Calculated properties

compound	space group	case	method	remark	surface energy [J m-2]
BaPdO3 (10-10)	P6_3mc	t_film = 14.7 Å	r²SCAN+D3(BJ)	-	0.71
Mg5VO6 (010)	C2/m	t_film = 13.4 Å	r²SCAN+D3(BJ)-ATM	doubtful: it includes the strain energy of another functional's geometry	2.56
Ti2CSb	P63/mmc	(10-10) surface, 13.9 Å film	PBEsol	-	2.33
Ti3Cu2Ga (101)	P4/mmm	t_film = 10.8 Å	r2SCAN	-	2.17